First-principles data

Crystal	Case	Theory	Remark	O 1s binding energy shift without final-state effects, relative to the O average in the defect-free film [eV]	Initial-state contribution to the O 1s binding energy shift, referenced to the same atom with no defect present [eV]
amorphous InGaZnO4 of low density (5.53 g/cm³)	O atom (bonded to 3 In and 1 Zn; 3.99 Å from the defect) at an O vacancy holding one H (charge +1; as H on metal; the missing O was bonded to 3 Ga and 1 Zn; nearest metals Ga at 2.1 Å, Zn at 2.2 Å, Ga at 2.4 Å, Ga at 2.5 Å and Ga at 3.1 Å)	DFT-r2SCAN	not checked against measurements; a learned potential made the glass; the structure isn't a minimum in HSE06; without the cell's charged background, about 0.2 eV higher per unit of positive charge; with the core hole its sign may differ	0.06	-0.03